rhombohedral strontium lead actinium oxide (SrPbAc2O6) [R3] was studied in r²SCAN, where its mean Bader basin volume (Sr) equals 16.2 Å³, its mean Bader basin volume (Pb) equals 14.3 Å³, its mean Bader basin volume (Ac) equals 23.2 Å³ and its mean Bader basin volume (O) equals 15.8 Å³. Within r²SCAN, tetragonal intermetallic Sc2AgAl8 [P4/mmm] is found to have a mean Bader basin volume (Sc) of 11.6 Å³, a mean Bader basin volume (Ag) of 30.9 Å³ and a mean Bader basin volume (Al) of 17.3 Å³. Within r²SCAN, Sr2PdZn2 [Amm2] is found to have a mean Bader basin volume (Sr) of 21.0 Å³, a mean Bader basin volume (Pd) of 29.4 Å³ and a mean Bader basin volume (Zn) of 29.1 Å³. Within r2SCAN+rVV10, triclinic C18H28Cl4N4O10S2Zn [P-1] is found to have a mean Bader basin volume (Cl) of 27.2 Å³. orthorhombic KCaIBr2 [Cmcm] was studied in r2SCAN+rVV10, where its mean Bader basin volume (K) equals 22.1 Å³, its mean Bader basin volume (Ca) equals 14.0 Å³, its mean Bader basin volume (I) equals 51.2 Å³ and its mean Bader basin volume (Br) equals 41.5 Å³. AgZn2Al6 [C2/c] was studied in r²SCAN, where its mean Bader basin volume (Ag) equals 23.6 Å³, its mean Bader basin volume (Zn) equals 17.4 Å³ and its mean Bader basin volume (Al) equals 14.7 Å³. Within r²SCAN, orthorhombic intermetallic VFe3Rh4 [Pmma] is found to have a mean Bader basin volume (V) of 9.6 Å³, a mean Bader basin volume (Fe) of 10.4 Å³ and a mean Bader basin volume (Rh) of 16.7 Å³. Within r²SCAN, rhombohedral intermetallic SrMgIrZn [R3m] is found to have a mean Bader basin volume (Sr) of 22.4 Å³, a mean Bader basin volume (Mg) of 12.4 Å³, a mean Bader basin volume (Ir) of 39.0 Å³ and a mean Bader basin volume (Zn) of 20.7 Å³. Ni5RhIn3Sn3 [Pmm2] was studied in r²SCAN, where its mean Bader basin volume (Ni) equals 13.3 Å³, its mean Bader basin volume (Rh) equals 18.3 Å³, its mean Bader basin volume (In) equals 19.4 Å³ and its mean Bader basin volume (Sn) equals 22.1 Å³. TlAuCl2 [R-3m] was studied in r2SCAN+rVV10, where its mean Bader basin volume (Tl) equals 30.1 Å³, its mean Bader basin volume (Au) equals 34.9 Å³ and its mean Bader basin volume (Cl) equals 30.5 Å³. Within r2SCAN+rVV10, monoclinic cesium strontium protactinium selenide (Cs2SrPaSe4) [P2/m] is found to have a mean Bader basin volume (Cs) of 39.0 Å³, a mean Bader basin volume (Sr) of 19.6 Å³, a mean Bader basin volume (Pa) of 22.2 Å³ and a mean Bader basin volume (Se) of 40.0 Å³. rhombohedral intermetallic MgPt4CuGa2 [R-3m] was studied in r²SCAN, where its mean Bader basin volume (Mg) equals 4.8 Å³, its mean Bader basin volume (Pt) equals 19.7 Å³, its mean Bader basin volume (Cu) equals 10.2 Å³ and its mean Bader basin volume (Ga) equals 10.8 Å³. tetragonal intermetallic HfZn2Ga [P4/mmm] was studied in r²SCAN, where its mean Bader basin volume (Hf) equals 14.6 Å³, its mean Bader basin volume (Zn) equals 15.7 Å³ and its mean Bader basin volume (Ga) equals 17.9 Å³. orthorhombic La2SiO4Te [Pbcm] was studied in r²SCAN, where its mean Bader basin volume (La) equals 19.1 Å³, its mean Bader basin volume (Si) equals 2.8 Å³, its mean Bader basin volume (O) equals 14.0 Å³ and its mean Bader basin volume (Te) equals 38.0 Å³. Within r²SCAN, Ba3Zn3In2 [Cmcm] is found to have a mean Bader basin volume (Ba) of 31.6 Å³, a mean Bader basin volume (Zn) of 29.0 Å³ and a mean Bader basin volume (In) of 33.8 Å³. Within r²SCAN, AuZnIn2 [Amm2] is found to have a mean Bader basin volume (Au) of 24.3 Å³, a mean Bader basin volume (Zn) of 16.4 Å³ and a mean Bader basin volume (In) of 21.2 Å³.